First-principles data

| crystal | case | functional | result |
|---|---|---|---|
| solid Y(ptac)3(bipy) | molecular crystal, space group P-1, Z = 2 in the primitive cell, hypothetical structure based on the Er analogue | rev-vdW-DF2 | average Y–O bond length 2.324 Å; average Y–N bond length 2.538 Å; nearest O–H distance between neighboring molecules 2.45 Å; nearest F–H distance between neighboring molecules 2.43 Å; nearest C–H distance between neighboring molecules 2.74 Å; nearest Y–C distance between neighboring molecules 4.17 Å |
| solid Y(bipy)(C6H9O2)3 (C6H9O2 has SMILES CCC(=O)C=C(C)[O-]) | molecular crystal, space group P21/c, Z = 4 in the primitive cell, hypothetical structure based on the Er analogue | rev-vdW-DF2 | average Y–O bond length 2.325 Å; average Y–N bond length 2.568 Å; nearest O–H distance between neighboring molecules 2.27 Å; nearest C–H distance between neighboring molecules 2.61 Å; closest intermolecular H···H contact 2.10 Å |